First-principles data

We ran PBEsol on a silver substitutional on iron in L12 Fe3Pt (1 out of 24) and found that its length of lattice vector a is 3.689 Å, its mean dopant-site bond length (CN = 12) is 2.667 Å and its per-atom volume change ΔV/V_0 is 1.314 %.
When ZrICl [C2/m, No. 12] is calculated with HSE06+D3, the volume per atom is 27.4 Å³/atom.